Computed values

## monoclinic ZrO₂ in P2₁/c, nearest-neighbor La_Zr–N_O pair, charge -1, spin 1/2, on the O site with 4 Zr at a mean 2.21 Å, about C1 symmetry, nucleus: Zr with 6 O at 2.05 to 2.36 Å and 1 N at 2.19 Å, 2.19 Å from the atom with the most spin
r²SCAN on HSE06 geometries results
remark: this charge is never the stable one
quadrupole coupling eQVzz/h of ⁹¹Zr: -30.1 MHz
net spin on the atom (in its Voronoi cell): -0.005 electrons